DFT results

strontium yttrium oxide [Cmcm, No. 63] was studied in derived from the RPA on formation and cohesion (on PBEsol's orbitals), where its RPA formation energy per O atom equals -6.30 eV.
Within derived from the RPA on formation and cohesion (on PBEsol's orbitals), CeTi2O6 [C2/c] is found to have a RPA formation energy per O atom of -4.91 eV.
Within derived from the RPA on formation and cohesion (on PBEsol's orbitals), Y5ScO9 [Cm, No. 8] is found to have a RPA formation energy per O atom of -6.38 eV.
Within derived from the RPA on formation and cohesion (on PBEsol's orbitals), Sr2CeO4 [Pbam] is found to have a RPA formation energy per O atom of -5.73 eV.